Calculated properties

monoclinic ZrO2 (space group No. 14), (La_{Zr}–N_{O}) defect complex, charge +3, spin 1/2, on the O site with 3 Zr at a mean 2.09 Å, about C1 symmetry, nucleus: Zr with 7 O at 2.02 to 2.30 Å and 1 N at 2.58 Å, 2.58 Å from the atom with the most spin
functional: hybrid DFT (HSE06)
remark: the isotropic part lacks core polarization
⁹¹Zr anisotropic hyperfine coupling constant b (A∥ = a + 2b): -1.34 MHz

HfZrO4 (space group Pc), Si on Hf's site next to W on Hf's site, polar orthorhombic phase, Hf and Zr in alternate (001) planes, charge 0, spin 1, about C1 symmetry, nucleus: Zr with 7 O at 2.11 to 2.30 Å, 3.36 Å from the atom with the most spin
functional: hybrid DFT (HSE06)
remark: hardly checked against measurements for such a metal; the isotropic part lacks core polarization
⁹¹Zr anisotropic hyperfine coupling constant b (A∥ = a + 2b): -0.50 MHz